First-principles data

HgIn2Se2Br3 (P-1); r2SCAN+rVV10; density 5.37 g/cm³; energy above competing phases 69 meV/atom; cohesive energy 2.68 eV/atom
Ag2CdSnTe4 (I-4, tetragonal); r2SCAN meta-GGA; density 5.85 g/cm³; energy above competing phases -9 meV/atom; cohesive energy 2.66 eV/atom
ordered Mg0.5Zn0.5Sb2 (F222, orthorhombic); r2SCAN+rVV10; density 5.53 g/cm³; energy above competing phases 51 meV/atom; cohesive energy 2.56 eV/atom
GeKSb (P6_3mc, hexagonal); r2SCAN+rVV10; density 4.10 g/cm³; energy above competing phases 46 meV/atom; cohesive energy 2.92 eV/atom
Cu2MgTe2 (P-3m1); r2SCAN+rVV10; density 6.28 g/cm³; cohesive energy 3.37 eV/atom
antipolar orthorhombic zirconium oxide; r2SCAN meta-GGA; density 6.04 g/cm³; energy above competing phases 13 meV/atom; cohesive energy 7.52 eV/atom [measured: ZrO2 (monoclinic, P21/c): cohesive energy = 7.562 eV per atom (0 K); ZrO2 (phase not stated): density = 6.1 g/cm³ (structural zirconia ceramic)]
Au21Pt4Sb4Sc25Sn21 (R3m, rhombohedral); r2SCAN+rVV10; density 9.03 g/cm³; energy above competing phases 7 meV/atom; cohesive energy 4.84 eV/atom
ScAsO4 (Cmmm); r2SCAN meta-GGA; density 4.82 g/cm³; energy above competing phases 154 meV/atom; cohesive energy 5.36 eV/atom